DFT results

Compound; Space group; System; Functional; Remark; Result
Si; -; substitutional Ti dopant (Ti_Si), neutral point defects, number density 1·10²⁰ cm⁻³; r2SCAN + T-matrix and Boltzmann transport; this method missed its lab check; "mean phonon-defect scattering rate at 1 THz (force-constant perturbation only) 0.32 ns⁻¹; mean phonon-defect scattering rate at 1.5 THz (force-constant perturbation only) 1.8 ns⁻¹; mean phonon-defect scattering rate at 2 THz (force-constant perturbation only) 7.3 ns⁻¹; mean phonon-defect scattering rate at 3 THz (force-constant perturbation only) 160 ns⁻¹; mean phonon-defect scattering rate at 4 THz (force-constant perturbation only) 220 ns⁻¹; mean phonon-defect scattering rate at 6 THz (force-constant perturbation only) 120 ns⁻¹"
Y2AlGe3; Pnma, orthorhombic; structure optimized with r2SCAN, axes chosen so that c > a > b; GGA-PBEsol; -; "(ρ₀λ)_a, constant mean free path 15.6 ×10⁻¹⁶ Ω m²; product of bulk resistivity and electron mean free path for current along b, with constant mean free path 39.1 ×10⁻¹⁶ Ω m²; c-axis ρ₀λ figure of merit in the constant-mean-free-path approximation 50.3 ×10⁻¹⁶ Ω m²; ratio λ/⟨σ⟩ of mean free path to direction-averaged conductivity (constant λ) 27.4 ×10⁻¹⁶ Ω m²"